DFT results

[PET-OMAD-S (machine-learned potential)] HfTa2NbC4 (space group Pmm2): shear modulus (Hill average) = 156.6 GPa, Young's modulus (Hill average) = 396.0 GPa, Poisson's ratio (Hill average) = 0.264, longitudinal speed of sound in a polycrystal = 6.232 km/s, transverse speed of sound in a polycrystal = 3.528 km/s, elastic Debye temperature = 521.5 K
[PET-OMat-S (machine-learned potential)] MoMn2Si (space group Fm-3m): shear modulus (Hill average) = 104.5 GPa, Young's modulus (Hill average) = 276.9 GPa, elastic constant C11 = 414.3 GPa, elastic constant C12 = 188.3 GPa, elastic constant C44 = 99.14 GPa, Poisson's ratio (Hill average) = 0.325
[SevenNet-l3i5 (machine-learned potential)] K₅ClBr₄ (space group I4/mmm, #139): shear modulus (Hill average) = 7.19 GPa, Young's modulus (Hill average) = 18.36 GPa, elastic constant C11 = 22.86 GPa, elastic constant C12 = 12.10 GPa, elastic constant C13 = 6.07 GPa, elastic constant C33 = 29.03 GPa
[EAM (force field)] Fe₆CoPd (space group Amm2, #38): shear modulus (Hill average) = 73.10 GPa, Young's modulus (Hill average) = 193.3 GPa, Poisson's ratio (Hill average) = 0.322, longitudinal speed of sound in a polycrystal = 5.660 km/s, transverse speed of sound in a polycrystal = 2.898 km/s, elastic Debye temperature = 423.0 K
[GFN1-xTB (tight binding)] In₃AlN₄ (space group P3m1, #156): shear modulus (Hill average) = 30.16 GPa, Young's modulus (Hill average) = 80.42 GPa, elastic constant C11 = 123.7 GPa, elastic constant C12 = 59.09 GPa, elastic constant C13 = 55.43 GPa, elastic constant C33 = 136.9 GPa
[r2SCAN meta-GGA] stannite-type CZGSe: shear modulus (Hill average) = 30.12 GPa, Young's modulus (Hill average) = 78.74 GPa, elastic constant C11 = 92.94 GPa, elastic constant C12 = 55.32 GPa, elastic constant C13 = 55.77 GPa, elastic constant C33 = 92.84 GPa
[MACE-MPA-0 (machine-learned potential)] BaCaZr₂O₆ (space group Fm-3m, #225): shear modulus (Hill average) = 84.36 GPa, Young's modulus (Hill average) = 214.4 GPa, elastic constant C11 = 305.9 GPa, elastic constant C12 = 80.66 GPa, elastic constant C44 = 69.44 GPa, Poisson's ratio (Hill average) = 0.271
[r2SCAN meta-GGA] WO3 (space group Pm-3m): shear modulus (Hill average) = 137.9 GPa, Young's modulus (Hill average) = 350.9 GPa, elastic constant C11 = 668.1 GPa, elastic constant C12 = 50.25 GPa, elastic constant C44 = 74.85 GPa
[PET-OMat-S (machine-learned potential)] MnCoB₂ (space group Pmn2₁, #31): shear modulus (Hill average) = 149.0 GPa, Young's modulus (Hill average) = 378.5 GPa
[DFT (PBE)] AlInN₂ (space group R-3m, #166): shear modulus (Hill average) = 122.8 GPa, Young's modulus (Hill average) = 305.5 GPa, elastic constant C11 = 380.7 GPa, elastic constant C12 = 127.9 GPa, elastic constant C13 = 81.37 GPa
[MACE-MPA-0 (machine-learned potential)] Fe₃Rh₂Co₃Ga₂ (space group P4mm, #99): shear modulus (Hill average) = 88.20 GPa, Young's modulus (Hill average) = 229.5 GPa, elastic constant C11 = 270.9 GPa, elastic constant C12 = 150.0 GPa, elastic constant C13 = 157.5 GPa, elastic constant C33 = 257.0 GPa
[PET-OMat-S (machine-learned potential)] NiCuAl₅ (space group R3m, #160): shear modulus (Hill average) = 28.92 GPa, Young's modulus (Hill average) = 79.04 GPa, elastic constant C11 = 139.1 GPa, elastic constant C12 = 77.20 GPa, elastic constant C13 = 75.79 GPa, elastic constant C33 = 155.5 GPa
[PET-OMat-S+D3(BJ) (machine-learned potential)] TaNb₂BiO₁₀ (space group P-4, #81): shear modulus (Hill average) = 28.49 GPa, Young's modulus (Hill average) = 70.33 GPa, elastic constant C11 = 73.36 GPa, elastic constant C12 = 25.55 GPa, elastic constant C13 = 24.27 GPa, elastic constant C33 = 106.6 GPa
[r2SCAN meta-GGA] SnGe₁₁ (space group P3m1, #156): shear modulus (Hill average) = 48.14 GPa, Young's modulus (Hill average) = 116.3 GPa, elastic constant C11 = 135.1 GPa, elastic constant C12 = 37.12 GPa, elastic constant C13 = 22.86 GPa, elastic constant C33 = 160.6 GPa
[AM05] InGaAlAs₃ (space group P3m1, #156): shear modulus (Hill average) = 35.85 GPa, Young's modulus (Hill average) = 90.45 GPa, elastic constant C11 = 115.9 GPa, elastic constant C12 = 38.24 GPa, elastic constant C13 = 32.88 GPa
[PET-MAD-S 1.6 (machine-learned potential)] Cd₃ZnTe₄ (space group Pm, #6): shear modulus (Hill average) = 14.05 GPa, Young's modulus (Hill average) = 37.70 GPa, Poisson's ratio (Hill average) = 0.342, longitudinal speed of sound in a polycrystal = 3.212 km/s, transverse speed of sound in a polycrystal = 1.574 km/s, elastic Debye temperature = 163.4 K